r²SCAN predicts that a Bi atom occupying a Mg lattice site in MgZn7Se8 (space group F-43m) (chemically ordered alloy) has a distance from the Bi atom to its nearest neighbour, Se (charge +1) of 2.78 Å, a displacement of the Bi atom from the lattice site (charge +1) of 0.05 Å, a distance from the Bi atom to its nearest neighbour, Se (charge 0) of 2.77 Å and a displacement of the Bi atom from the lattice site (charge 0) of 0.75 Å.